Relaxed structures from a DFT study of an O vacancy near the interface of amorphous La2O3 on amorphous HfO2

They can include metastable forms and reference structures, such as a clean host or a free molecule. Learned potentials proposed many of the starting structures, and made any amorphous part.

A periodic cell (Hf40La36O133, charge -2), relaxed in r2SCAN:
209
Lattice="11 0 0 0 11 0 0 0 24.8596" pbc="T T T"
La 2.014 9.147 0.059
La 1.192 4.656 0.306
O 4.415 6.137 0.328
Hf 9.682 7.078 0.302
O 8.272 2.087 0.396
O 0.597 7.358 0.816
La 7.595 10.502 0.884
O 0.74 10.787 0.899
La 4.365 1.903 1.11
La 7.609 4.332 1.446
O 8.901 8.483 1.436
O 0.296 2.968 1.531
O 5.925 8.569 1.561
O 9.542 5.602 1.704
O 2.917 8.502 2.061
O 6.011 0.558 2.287
O 3.727 3.764 2.397
La 4.031 5.977 2.837
La 0.767 0.784 2.976
O 6.387 5.693 3.042
O 3.252 0.795 3.177
La 4.57 9.752 3.23
La 0.766 7.958 3.256
O 9.503 0.125 3.415
La 7.708 7.682 3.394
O 8.177 3.462 3.539
La 10.611 4.255 3.684
O 1.569 5.872 3.736
La 7.575 1.216 3.993
O 9.739 7.812 4.459
O 6.633 9.387 4.506
O 1.097 9.977 4.464
O 0.986 2.568 4.56
La 3.472 2.756 4.558
O 3.894 8.203 5.021
O 4.282 4.935 5.051
O 5.783 2.252 5.256
La 6.61 4.501 5.287
La 9.872 10.051 5.681
O 7.33 6.648 5.815
O 10.016 4.356 5.88
O 8.466 0.89 6.181
La 2.654 10.456 6.214
La 2.614 6.411 6.328
O 0.673 7.662 6.538
La 9.615 6.553 6.628
La 5.711 8.244 6.559
O 2.844 1.925 6.766
La 0.505 2.622 6.935
O 5.077 10.479 7.115
O 0.566 10.875 7.164
La 6.571 1.247 7.423
O 1.693 4.553 7.637
O 9.079 8.824 7.653
O 3.033 8.757 7.842
O 6.478 3.573 7.903
O 4.332 5.886 7.889
La 3.909 3.527 8.284
La 0.64 8.854 8.556
O 9.644 6.026 8.939
O 5.892 8.186 9.087
O 0.492 2.405 9.346
La 4.333 10.025 9.382
O 7.447 0.292 9.528
O 4.495 1.417 9.559
La 7.711 4.852 9.561
La 8.03 8.969 9.707
La 0.576 4.971 9.958
La 3.986 6.657 9.995
O 1.709 7.128 10.01
O 2.06 10.387 10.021
La 9.715 1.02 10.242
O 2.901 4.091 10.375
O 10.225 9.622 10.416
O 9.116 3.427 10.588
La 2.144 1.502 10.76
O 5.908 4.158 11.12
La 6.162 1.846 11.341
O 3.907 8.637 11.542
O 7.726 6.152 11.603
La 1.299 8.921 11.792
O 8.369 1.232 12.167
O 0.115 1.375 12.23
O 10.809 7.092 12.307
O 7.657 9.629 12.299
O 3.896 1.712 12.384
O 0.951 4.659 12.425
O 4.422 5.954 12.35
La 3.182 3.964 12.841
Hf 6.39 5.254 12.83
La 9.635 3.259 12.932
La 8.706 7.747 13.016
O 2.088 10.806 13.198
O 7.203 3.391 13.334
Hf 4.225 7.773 13.32
O 6.05 0.837 13.628
O 6.221 7.305 13.642
O 2.214 7.548 13.563
Hf 8.045 0.009 13.678
Hf 0.746 6.199 13.812
Hf 3.923 0.444 14.04
O 9.953 9.912 14.072
Hf 0.474 0.62 14.175
O 4.425 9.498 14.404
O 9.592 1.512 14.55
O 5.213 4.464 14.474
O 7.922 5.878 14.616
O 1.316 2.361 14.651
O 10.603 4.603 14.726
O 2.379 5.112 14.886
Hf 6.31 2.6 14.998
O 10.335 7.281 14.978
O 4.204 2.1 15.077
O 7.663 9.182 15.29
O 4.405 7.133 15.458
O 7.482 0.902 15.692
Hf 6.624 7.215 15.684
O 2.687 10.915 15.871
O 8.108 3.457 16.032
Hf 1.12 3.798 16.037
Hf 9.695 8.962 16.006
Hf 4.112 5.063 16.141
Hf 9.337 5.496 16.081
O 10.984 0.057 16.204
O 5.085 0.104 16.438
Hf 3.947 9.107 16.395
Hf 9.302 1.476 16.675
O 8.523 7.281 16.804
O 5.503 3.096 16.934
O 2.929 3.505 16.864
O 0.392 5.685 16.894
O 6.038 5.664 16.98
Hf 6.814 10.365 17
O 2.214 8.364 17.137
O 5.806 8.549 17.109
Hf 3.773 1.619 17.171
O 10.725 2.878 17.202
O 8.819 10.456 17.418
Hf 1.453 10.331 17.533
O 10.827 8.921 17.677
O 3.459 6.069 17.784
Hf 7.17 3.759 17.954
O 8.867 4.952 17.997
O 1.877 1.368 18.07
O 7.991 1.86 18.206
O 3.496 10.257 18.23
Hf 1.447 6.588 18.36
Hf 5.271 6.07 18.938
O 6.209 10.359 18.949
O 1.441 4.485 19.007
O 4.572 1.695 19.142
O 10.147 0.968 19.21
Hf 0.569 2.598 19.198
O 8.491 8.423 19.169
Hf 8.687 6.406 19.321
Hf 9.864 9.908 19.296
O 0.949 10.203 19.533
O 10.791 6.906 19.67
O 4.446 4.566 19.948
Hf 4.419 10.779 19.921
O 7.044 3.183 19.952
O 4.88 7.656 20.139
Hf 6.685 8.629 20.053
O 9.928 3.225 20.342
O 2.439 6.704 20.259
Hf 8.448 1.738 20.376
Hf 5.251 2.791 20.806
Hf 2.458 4.662 20.826
O 8.413 10.631 20.76
O 1.73 2.582 20.856
O 3.123 9.532 21.052
O 10.345 9.078 21.232
O 9.04 5.751 21.32
O 5.622 9.88 21.358
O 0.621 5.09 21.516
Hf 1.223 9.884 21.465
O 4.04 0.998 21.639
O 7.529 7.852 21.698
O 6.608 1.538 21.764
Hf 3.616 7.585 21.784
Hf 10.886 6.944 21.851
O 3.728 3.456 22.076
Hf 10.083 3.974 22.301
O 9.046 2.121 22.437
O 6.136 4.165 22.352
Hf 7.352 5.886 22.538
O 1.509 8.12 22.508
Hf 8.552 9.457 22.502
O 2.986 5.798 22.626
O 1.096 0.378 22.691
Hf 2.463 1.977 22.825
O 5.385 6.606 22.751
Hf 5.024 10.705 23.088
O 9.652 7.927 23.284
O 0.622 3.045 23.384
Hf 7.229 2.504 23.515
O 8.39 4.33 23.503
Hf 4.503 4.731 23.631
O 4.133 8.815 23.629
O 10.633 5.659 23.674
O 6.72 9.379 23.779
O 9.114 10.615 23.946
O 3.379 0.545 24.127
O 6.055 0.916 24.284
O 3.053 3.349 24.409
O 7.419 6.595 24.491
La 10.462 1.353 24.575
Hf 5.669 7.713 24.637
O 5.837 3.578 24.816

A periodic cell (Hf40La36O133, charge -1, net moment 1 μB), relaxed in r2SCAN:
209
Lattice="11 0 0 0 11 0 0 0 24.8596" pbc="T T T"
La 2 9.154 0.072
La 1.207 4.674 0.304
O 4.426 6.141 0.324
Hf 9.673 7.094 0.325
O 8.275 2.123 0.378
O 0.592 7.358 0.836
La 7.598 10.52 0.895
O 0.73 10.805 0.888
La 4.367 1.915 1.109
O 8.888 8.502 1.442
O 0.304 2.995 1.515
La 7.595 4.341 1.457
O 5.92 8.57 1.565
O 9.521 5.616 1.715
O 2.91 8.518 2.063
O 6.013 0.573 2.274
O 3.731 3.777 2.387
La 4.035 5.987 2.841
La 0.764 0.787 2.974
O 6.385 5.701 3.049
O 3.252 0.809 3.156
La 4.566 9.764 3.23
La 0.779 7.961 3.286
O 9.499 0.135 3.413
La 7.704 7.693 3.405
O 8.169 3.463 3.54
La 10.606 4.263 3.682
O 1.574 5.872 3.752
La 7.572 1.218 4.003
La 3.468 2.761 4.549
O 9.738 7.824 4.462
O 6.624 9.401 4.51
O 1.101 9.996 4.471
O 0.98 2.575 4.551
O 4.282 4.936 5.05
O 3.885 8.204 5.013
O 5.777 2.252 5.261
La 6.609 4.502 5.289
La 9.875 10.06 5.686
O 7.329 6.653 5.817
O 10.012 4.363 5.876
O 8.476 0.901 6.191
La 2.654 10.455 6.227
La 2.61 6.406 6.321
O 0.677 7.672 6.525
La 9.614 6.56 6.624
La 5.7 8.238 6.558
O 2.836 1.927 6.759
La 0.495 2.622 6.922
O 5.074 10.472 7.121
O 0.568 10.875 7.177
La 6.569 1.24 7.421
O 1.68 4.557 7.64
O 9.088 8.828 7.659
O 6.473 3.563 7.91
O 4.333 5.874 7.884
O 3.05 8.732 7.853
La 3.909 3.522 8.268
La 0.644 8.849 8.553
O 9.63 6.028 8.94
O 5.902 8.165 9.095
O 0.483 2.404 9.337
La 4.349 10.014 9.386
O 7.428 0.272 9.538
O 4.491 1.411 9.551
La 7.704 4.845 9.55
La 8.042 8.949 9.706
La 0.571 4.965 9.932
La 3.977 6.66 9.975
O 1.699 7.119 10.015
O 2.071 10.369 10.016
La 9.708 1.009 10.216
O 2.889 4.082 10.366
O 10.229 9.624 10.416
O 9.082 3.39 10.566
La 2.137 1.487 10.726
O 5.888 4.144 11.112
La 6.157 1.827 11.318
O 3.911 8.632 11.553
O 7.775 6.077 11.652
La 1.301 8.904 11.787
O 8.372 1.212 12.164
O 0.107 1.37 12.223
O 4.415 5.943 12.337
O 10.802 7.105 12.333
O 7.64 9.598 12.326
O 3.88 1.688 12.368
O 0.932 4.662 12.42
La 3.16 3.956 12.79
Hf 6.374 5.217 12.808
La 9.632 3.256 12.905
La 8.695 7.724 13.056
O 2.067 10.774 13.214
O 7.207 3.374 13.334
Hf 4.228 7.754 13.319
O 6.044 0.823 13.616
O 2.222 7.53 13.573
Hf 8.05 0.002 13.662
O 6.225 7.256 13.651
Hf 0.739 6.196 13.819
Hf 3.902 0.417 14.013
O 9.919 9.909 14.089
Hf 0.445 0.61 14.159
O 5.205 4.419 14.448
O 4.435 9.48 14.414
O 9.594 1.53 14.565
O 1.33 2.33 14.64
O 10.598 4.593 14.728
O 7.935 5.884 14.716
O 2.381 5.085 14.877
Hf 6.304 2.546 14.972
O 10.334 7.277 15.009
O 4.195 2.052 15.07
O 7.684 9.066 15.374
O 4.431 7.105 15.463
O 7.488 0.845 15.681
Hf 6.6 7.182 15.7
O 2.706 10.891 15.89
Hf 1.122 3.762 16.006
Hf 9.728 8.959 16.036
O 8.076 3.413 16.052
Hf 4.119 4.985 16.096
Hf 9.351 5.442 16.127
O 10.987 0.022 16.197
Hf 3.954 9.104 16.404
O 5.106 0.072 16.471
Hf 9.28 1.472 16.697
O 5.464 3.075 16.889
O 2.921 3.482 16.857
O 0.39 5.675 16.911
O 6.029 5.624 16.994
O 8.627 7.204 16.978
Hf 6.825 10.319 17.025
Hf 3.773 1.586 17.16
O 10.7 2.904 17.18
O 2.229 8.354 17.166
O 5.792 8.508 17.154
O 8.824 10.449 17.427
Hf 1.456 10.337 17.547
O 3.453 6.037 17.733
O 10.842 8.935 17.723
Hf 7.106 3.731 17.932
O 1.867 1.378 18.045
O 8.803 4.885 18.057
O 7.896 1.836 18.205
Hf 1.483 6.587 18.336
O 3.493 10.274 18.25
Hf 5.146 6.068 18.908
O 1.447 4.489 19.005
O 6.223 10.331 18.973
O 10.11 1.025 19.109
O 4.599 1.702 19.137
Hf 0.58 2.613 19.18
Hf 8.881 6.5 19.196
O 8.475 8.476 19.198
Hf 9.858 9.98 19.31
O 0.932 10.296 19.556
O 10.838 6.942 19.652
O 7.052 3.316 19.946
O 4.417 4.557 19.932
Hf 4.441 10.792 19.928
O 4.899 7.647 20.14
Hf 6.681 8.611 20.095
O 2.506 6.687 20.216
O 9.943 3.243 20.329
Hf 8.434 1.801 20.36
O 1.726 2.586 20.85
Hf 5.253 2.811 20.807
Hf 2.439 4.663 20.839
O 8.458 10.698 20.775
O 3.14 9.537 21.05
O 10.35 9.084 21.231
O 9.053 5.809 21.279
O 5.65 9.886 21.37
O 0.616 5.138 21.503
Hf 1.236 9.893 21.465
O 4.069 1.008 21.647
O 6.654 1.587 21.696
O 7.528 7.899 21.745
Hf 3.613 7.578 21.802
Hf 10.858 6.976 21.903
O 3.731 3.462 22.067
Hf 10.092 3.999 22.284
O 6.131 4.185 22.337
O 9.061 2.149 22.423
Hf 7.362 5.909 22.508
O 1.523 8.114 22.493
Hf 8.565 9.504 22.515
O 2.977 5.801 22.63
O 1.102 0.386 22.687
O 5.381 6.617 22.736
Hf 2.471 1.982 22.826
Hf 5.014 10.691 23.106
O 9.669 7.991 23.321
O 0.634 3.076 23.367
Hf 7.243 2.525 23.5
O 8.396 4.357 23.46
Hf 4.513 4.74 23.632
O 4.126 8.806 23.633
O 10.626 5.698 23.665
O 6.713 9.402 23.797
O 9.101 10.665 23.953
O 3.376 0.543 24.128
O 6.057 0.943 24.239
O 3.06 3.352 24.401
O 7.428 6.608 24.467
La 10.47 1.389 24.574
Hf 5.681 7.718 24.64
O 5.847 3.592 24.8

A periodic cell (Hf40La36O133), relaxed in r2SCAN:
209
Lattice="11 0 0 0 11 0 0 0 24.8596" pbc="T T T"
La 2.028 9.161 0.087
La 1.264 4.7 0.303
O 4.489 6.169 0.299
Hf 9.682 7.112 0.344
O 8.341 2.206 0.352
O 0.618 7.357 0.849
La 7.66 10.562 0.925
O 0.75 10.818 0.873
La 4.401 1.953 1.089
O 0.349 3.03 1.495
La 7.598 4.364 1.476
O 8.919 8.526 1.469
O 5.958 8.579 1.577
O 9.51 5.649 1.755
O 2.927 8.524 2.068
O 6.035 0.609 2.26
O 3.725 3.812 2.36
La 4.046 6.025 2.834
La 0.759 0.796 2.965
O 3.257 0.831 3.148
O 6.381 5.724 3.059
La 4.584 9.788 3.216
La 0.772 7.971 3.286
O 9.479 0.157 3.398
La 7.712 7.71 3.421
O 8.149 3.471 3.549
La 10.604 4.287 3.674
O 1.574 5.89 3.769
La 7.553 1.234 4.034
O 0.96 2.584 4.545
La 3.442 2.793 4.525
O 9.743 7.839 4.49
O 6.626 9.432 4.514
O 1.091 10.012 4.473
O 4.269 4.952 5.042
O 3.888 8.223 4.997
O 5.748 2.262 5.285
La 6.592 4.521 5.293
La 9.871 10.075 5.673
O 7.319 6.675 5.825
O 9.996 4.38 5.864
O 8.479 0.921 6.223
La 2.671 10.514 6.211
La 2.591 6.427 6.31
La 5.676 8.256 6.547
O 0.659 7.655 6.565
La 9.591 6.56 6.653
O 2.8 1.958 6.763
La 0.432 2.649 6.914
O 5.1 10.495 7.136
O 0.568 10.914 7.169
La 6.566 1.259 7.448
O 1.639 4.574 7.644
O 9.127 8.833 7.66
O 3.051 8.805 7.83
O 6.433 3.603 7.882
O 4.316 5.894 7.866
La 3.897 3.539 8.217
La 0.651 8.923 8.521
O 9.521 5.924 8.987
O 5.889 8.121 9.112
O 0.283 2.485 9.357
La 4.361 10.05 9.405
O 4.505 1.456 9.514
O 7.343 0.192 9.602
La 7.583 4.787 9.576
La 8.028 8.906 9.683
La 0.601 5.035 9.9
La 4.019 6.672 9.971
O 1.725 7.115 9.952
O 2.07 10.405 10.009
La 9.618 0.942 10.254
O 2.835 4.075 10.326
O 10.218 9.578 10.438
La 2.051 1.544 10.62
O 8.505 3.013 10.598
O 5.772 4.152 11.174
La 6.18 1.831 11.318
O 3.899 8.62 11.539
La 1.335 8.806 11.726
O 8.008 5.656 11.906
O 0.005 1.441 12.163
O 7.496 9.33 12.208
O 3.759 1.662 12.292
O 4.417 5.966 12.343
O 10.818 7.018 12.293
O 8.401 1.039 12.434
O 0.866 4.561 12.449
La 3.18 3.959 12.705
La 9.436 3.308 12.869
Hf 6.321 5.158 12.907
La 8.72 7.552 13.066
O 1.869 10.587 13.224
Hf 4.256 7.776 13.338
O 7.093 3.248 13.38
O 2.262 7.412 13.54
O 5.903 0.736 13.61
Hf 7.708 10.677 13.62
O 6.245 7.196 13.66
Hf 0.75 6.147 13.815
Hf 0.234 0.519 13.968
Hf 3.61 0.506 13.983
O 9.741 9.984 14.069
O 1.762 1.935 14.363
O 4.319 9.575 14.363
O 5.177 4.434 14.508
O 10.191 2.069 14.845
O 7.882 5.8 14.791
O 10.626 4.664 14.855
O 2.278 4.886 14.877
Hf 6.26 2.367 15.006
O 10.395 7.342 14.971
O 4.214 2.07 15.064
O 7.614 9.057 15.329
O 7.702 0.828 15.547
O 4.44 7.204 15.465
Hf 1.029 3.291 15.593
Hf 6.557 7.117 15.769
Hf 9.718 8.957 16.023
O 2.774 10.909 15.965
O 8.029 3.388 16.128
Hf 4.01 4.746 16.141
O 0.006 10.929 16.114
Hf 9.26 5.341 16.217
Hf 3.986 9.142 16.365
O 5.249 0.199 16.475
Hf 9.346 1.502 16.776
O 2.709 3.303 16.802
O 5.342 3.076 16.91
O 8.5 7.213 16.913
Hf 6.873 10.318 17.039
Hf 3.767 1.516 17.203
O 10.755 3.026 17.192
O 5.88 5.586 17.163
O 2.276 8.387 17.182
O 5.797 8.536 17.177
O 8.851 10.431 17.432
O 10.785 6.085 17.473
Hf 1.456 10.326 17.533
O 3.293 5.996 17.569
O 10.846 8.929 17.723
Hf 7.011 3.7 17.939
O 1.85 1.316 18.086
O 8.611 4.884 18.128
O 7.831 1.808 18.178
O 3.564 10.319 18.247
Hf 1.455 6.672 18.355
O 10.133 1.081 18.942
Hf 4.8 6.259 18.918
O 1.465 4.595 19.008
O 6.324 10.304 18.985
Hf 0.661 2.702 19.102
Hf 9.256 6.549 19.06
O 4.657 1.687 19.152
O 8.607 8.433 19.242
Hf 9.898 10.023 19.322
O 0.945 10.297 19.559
O 4.544 4.539 19.778
O 7.088 3.383 19.923
O 0.091 7.142 19.85
Hf 4.542 10.774 19.939
O 2.824 6.655 20.059
O 4.906 7.868 20.117
Hf 6.786 8.578 20.098
Hf 8.482 1.857 20.337
O 10.021 3.271 20.279
O 8.538 10.779 20.748
O 1.796 2.652 20.806
Hf 5.299 2.82 20.811
Hf 2.49 4.705 20.825
O 3.205 9.617 21.095
O 9.17 5.877 21.202
O 10.376 9.187 21.307
O 5.783 9.921 21.401
O 0.723 5.225 21.533
Hf 1.282 9.94 21.467
O 4.166 1.049 21.652
O 6.746 1.641 21.657
O 7.617 7.941 21.769
Hf 3.712 7.662 21.852
O 3.786 3.522 22.018
Hf 10.88 7.055 21.989
Hf 10.174 4.043 22.234
O 6.169 4.226 22.302
O 9.143 2.189 22.379
Hf 7.429 5.938 22.417
O 1.606 8.141 22.465
Hf 8.602 9.584 22.525
O 3.061 5.864 22.578
O 1.153 0.453 22.661
O 5.452 6.679 22.698
Hf 2.536 2.024 22.795
Hf 5.074 10.716 23.118
O 0.701 3.128 23.342
O 8.458 4.395 23.351
O 9.723 8.101 23.393
Hf 7.316 2.571 23.479
Hf 4.578 4.784 23.609
O 4.181 8.828 23.646
O 10.645 5.739 23.679
O 6.764 9.434 23.835
O 9.103 10.764 23.955
O 3.421 0.584 24.117
O 6.119 0.988 24.214
O 3.126 3.397 24.357
O 7.494 6.615 24.426
La 10.532 1.441 24.548
Hf 5.771 7.739 24.641
O 5.903 3.627 24.768

A periodic cell (Hf40La36O133, charge +2), relaxed in r2SCAN:
209
Lattice="11 0 0 0 11 0 0 0 24.8596" pbc="T T T"
La 2.112 9.102 0.139
O 8.392 2.156 0.345
O 4.479 6.177 0.276
Hf 9.774 7.055 0.45
La 1.361 4.586 0.473
O 0.687 7.332 0.925
O 0.824 10.768 0.874
La 7.734 10.554 1.001
La 4.404 1.959 1.114
O 0.363 2.926 1.522
La 7.633 4.344 1.503
O 8.965 8.477 1.509
O 5.991 8.619 1.605
O 9.58 5.576 1.799
O 3 8.467 2.115
O 6.05 0.629 2.253
O 3.518 3.86 2.272
La 4.029 6.037 2.844
La 0.732 0.774 2.965
O 6.364 5.703 3.031
O 3.261 0.854 3.105
O 9.409 0.135 3.276
La 4.596 9.813 3.255
La 0.792 7.966 3.37
La 7.691 7.704 3.457
O 8.148 3.471 3.574
La 10.588 4.268 3.739
O 1.554 5.872 3.849
La 7.542 1.241 4.05
La 3.389 2.796 4.517
O 9.727 7.846 4.501
O 6.611 9.434 4.536
O 1.072 10.029 4.493
O 0.922 2.544 4.561
O 4.252 4.938 5.009
O 3.848 8.241 5.025
O 5.701 2.257 5.261
La 6.563 4.509 5.311
La 9.846 10.075 5.691
O 7.299 6.67 5.821
O 9.966 4.369 5.904
O 8.478 0.933 6.221
La 2.652 10.494 6.245
La 2.556 6.409 6.304
O 0.647 7.685 6.538
La 5.635 8.235 6.574
La 9.573 6.567 6.651
O 2.777 1.958 6.752
La 0.398 2.616 6.927
O 5.063 10.486 7.144
O 0.538 10.915 7.186
La 6.534 1.247 7.435
O 1.607 4.577 7.645
O 9.108 8.847 7.647
O 4.317 5.891 7.84
O 6.401 3.589 7.858
O 3.043 8.773 7.876
La 3.872 3.54 8.205
La 0.625 8.914 8.526
O 9.473 5.965 8.983
O 5.863 8.119 9.117
O 0.23 2.488 9.353
La 4.341 10.055 9.424
O 4.473 1.472 9.51
La 7.536 4.806 9.538
O 7.306 0.206 9.595
La 8.003 8.902 9.662
La 0.545 5.031 9.866
La 3.963 6.692 9.931
O 1.661 7.109 9.955
O 2.033 10.405 10.001
La 9.57 0.945 10.245
O 2.782 4.087 10.31
O 10.179 9.575 10.453
La 2.013 1.544 10.58
O 8.462 3.035 10.589
O 5.725 4.173 11.144
La 6.145 1.86 11.286
O 3.834 8.637 11.516
La 1.287 8.806 11.718
O 7.949 5.709 11.856
O 10.981 1.455 12.143
O 7.463 9.376 12.182
O 3.703 1.686 12.279
O 4.37 5.992 12.321
O 10.768 7.026 12.314
O 8.398 1.074 12.452
O 0.781 4.553 12.457
La 3.127 3.989 12.643
La 9.395 3.346 12.831
Hf 6.277 5.194 12.864
La 8.679 7.582 13.019
O 1.807 10.592 13.232
Hf 4.196 7.809 13.308
O 7.057 3.288 13.353
O 2.215 7.392 13.534
O 5.869 0.796 13.613
O 6.191 7.246 13.609
Hf 7.653 10.701 13.602
Hf 0.704 6.133 13.814
Hf 0.169 0.534 13.919
Hf 3.523 0.57 13.973
O 9.697 9.986 14.108
O 4.244 9.641 14.31
O 1.7 1.924 14.359
O 5.155 4.47 14.49
O 7.811 5.814 14.731
O 10.148 2.096 14.836
O 10.575 4.689 14.927
O 2.233 4.824 14.857
Hf 6.216 2.403 14.956
O 10.358 7.302 15.002
O 4.157 2.165 15.052
O 7.479 9.175 15.266
O 4.392 7.311 15.436
O 7.674 0.879 15.563
Hf 0.941 3.267 15.591
Hf 6.486 7.178 15.688
Hf 9.629 8.919 16.022
O 2.713 10.956 15.966
O 8.031 3.47 16.139
Hf 3.932 4.617 16.072
O 10.935 0.018 16.185
Hf 9.171 5.474 16.197
Hf 3.971 9.204 16.31
O 5.2 0.228 16.424
Hf 9.361 1.451 16.723
O 8.399 7.358 16.705
O 2.619 3.238 16.82
O 5.325 3.073 16.915
Hf 6.841 10.357 16.981
O 5.83 5.633 17.145
Hf 3.728 1.51 17.219
O 2.289 8.415 17.196
O 5.761 8.574 17.164
O 10.73 2.929 17.251
O 3.161 5.931 17.439
Hf 1.423 10.348 17.525
O 8.8 10.366 17.505
O 10.721 6.067 17.588
O 10.832 8.878 17.687
Hf 7.024 3.646 17.895
O 1.827 1.282 18.185
O 7.909 1.809 18.182
O 8.379 5.127 18.153
O 3.554 10.382 18.216
Hf 1.467 6.768 18.305
Hf 4.666 6.226 18.738
O 1.454 4.599 19.025
O 6.263 10.367 18.96
Hf 0.661 2.703 19.14
O 10.122 0.951 19.228
O 4.647 1.734 19.158
Hf 9.498 6.344 19.283
O 8.629 8.125 19.266
Hf 9.921 9.871 19.355
O 0.951 10.153 19.535
O 4.604 4.537 19.672
O 7.146 3.389 19.91
O 2.941 6.715 19.913
O 0.25 7.155 19.942
Hf 4.501 10.818 19.914
O 5.403 7.495 20.107
Hf 6.918 8.827 20.158
Hf 8.515 1.829 20.345
O 9.999 3.336 20.262
O 8.357 10.464 20.725
O 1.82 2.683 20.83
Hf 5.37 2.836 20.796
Hf 2.552 4.713 20.772
O 3.235 9.46 20.894
O 9.242 5.83 21.294
O 10.428 9.166 21.38
O 5.653 9.81 21.397
Hf 1.353 9.868 21.453
O 6.765 1.593 21.637
O 0.808 5.187 21.574
O 4.172 1.009 21.652
Hf 3.949 7.68 21.795
O 7.654 7.857 21.754
O 3.854 3.526 21.973
Hf 0.039 7.008 22.128
O 9.184 2.141 22.349
Hf 10.257 3.993 22.293
O 6.27 4.258 22.295
O 3.236 5.913 22.405
O 1.703 8.129 22.522
O 1.262 0.411 22.611
Hf 7.533 5.943 22.622
Hf 8.658 9.459 22.629
Hf 2.576 2.027 22.775
O 5.585 6.68 22.785
Hf 5.112 10.742 23.148
O 0.753 3.062 23.377
O 8.563 4.347 23.447
O 9.728 7.95 23.437
Hf 7.372 2.536 23.509
Hf 4.634 4.785 23.6
O 4.241 8.825 23.619
O 10.778 5.681 23.742
O 6.819 9.402 23.833
O 9.178 10.691 23.997
O 3.492 0.587 24.134
O 6.184 0.977 24.226
O 3.186 3.405 24.311
La 10.599 1.368 24.561
O 7.529 6.575 24.571
O 5.952 3.627 24.748
Hf 5.794 7.743 24.702
